DFT results

| compound | space group | system | theory | remark | defect formation enthalpy ΔH_f [eV] |
|---|---|---|---|---|---|
| Au₂In₃PtY₃ | P31m, #157 | neutral Y-on-In antisite defect (Y_{In}), 27-atom supercell, referenced to the pure elements | r2SCAN | - | 0.5 |
| Al₄N₃P | Cmc2₁, #36 | neutral vacancy on the N sublattice (V_{N}) (site 1 of 2), 48-atom supercell, referenced to the pure elements | PET-OMat-S+D3(BJ) (machine-learned potential) | - | 4.1 |
| CdMg₂O₄Zn | P4/mmm, #123 | neutral vacancy on the O sublattice (V_{O}) (next to 4 Cd and 2 Zn), 32-atom supercell, referenced to the pure elements | r2SCAN | - | 3.2 |
| AlAuHf | F-43m, #216 | neutral Hf-on-Al antisite defect (Hf_{Al}), 48-atom supercell, referenced to the pure elements | PBEsol | - | 2.9 |
| GaIn₃N₆Sc₂ | C2/m, #12 | neutral vacancy on the In sublattice (V_{In}) (site 2 of 2), 36-atom supercell, referenced to the pure elements | rMS-RPBEl | doubtful: it includes the strain energy of another functional's geometry | 3.4 |
| AlTi₂Zn | P4/mmm, #123 | neutral vacancy on the Al sublattice (V_{Al}), 32-atom supercell, referenced to the pure elements | HSE06 | doubtful: it includes the strain energy of another functional's geometry | 3.2 |
| CInNZr₃ | P-3m1, #164 | neutral Zr-on-In antisite defect (Zr_{In}), 36-atom supercell, referenced to the pure elements | PET-OMAD-S (machine-learned potential) | - | 1.4 |
| GeNSc₂ | R-3m, #166 | neutral vacancy on the Ge sublattice (V_{Ge}), 28-atom supercell, referenced to the pure elements | optB88-vdW | doubtful: it includes the strain energy of another functional's geometry | 1.9 |
| θ-aluminium oxide | C2/m, #12 | neutral vacancy on the Al sublattice (V_{Al}) (4-fold site), 30-atom supercell, O-rich conditions | PBEsol+D3(BJ) | doubtful: it includes the strain energy of another functional's geometry | 4.8 |
| Ti2CoCu3Al2 | Pm | neutral Ti vacancy (next to 4 Al, 6 Cu and 4 Ti), 32-atom cell, from the pure elements | PET-OMat-S (machine-learned potential) | - | 1.8 |
| CSY₂ | R-3m, #166 | neutral vacancy on the Y sublattice (V_{Y}), 28-atom supercell, referenced to the pure elements | vdW-DF3-opt2 | doubtful: it includes the strain energy of another functional's geometry | 7.1 |
| AsGa₄InSb₄ | Cm, #8 | neutral As self-interstitial (Asᵢ), 30-atom supercell, referenced to the pure elements | LDA | doubtful: it includes the strain energy of another functional's geometry | 2.3 |
| InGa5AlAs7 | R3m | neutral As vacancy (site 5 of 7), 42-atom cell, from the pure elements | MACE-MPA-0 (machine-learned potential) | - | 1.2 |
| PtRuScSn | I-4m2, #119 | neutral Ru-on-Sc antisite defect (Ru_{Sc}), 32-atom supercell, referenced to the pure elements | SevenNet-0 (machine-learned potential) | - | 3.3 |
| CMg₂NZr₄ | P-3m1, #164 | neutral Mg self-interstitial (Mgᵢ), 32-atom supercell, referenced to the pure elements | r2SCAN | - | 1.3 |
| Fe₈MgTa₃ | P3m1, #156 | neutral Mg-on-Ta antisite defect (Mg_{Ta}) (next to 12 Fe, 1 Mg and 3 Ta), 36-atom supercell, referenced to the pure elements | MACE-MPA-0 (machine-learned potential) | - | 1.1 |